DFT results

[DFT (r2SCAN)] Mg3AuIn in Pm-3m: states at the Fermi level = 0.28 per eV per atom
[DFT (r2SCAN)] FePt8Zn2 in C2/m: states at the Fermi level = 0.80 per eV per atom
[DFT (r2SCAN)] Pd2CuAg in R-3m: states at the Fermi level = 0.47 per eV per atom
[r2SCAN+U] Sr4V3O10 in Immm: states at the Fermi level = 0.13 per eV per atom